Crystal; Space group; Case; Functional; Substitution energy E_sub [eV]
Pb5SnSe6; P2/m, monoclinic; Al_Pb defect (site 3 of 3), 1 in 10; PET-OMat-S (machine-learned potential); 0.32
boron arsenide; -; Ge_As defect in a sheet, 1 in 16; DFT-PBEsol; 1.08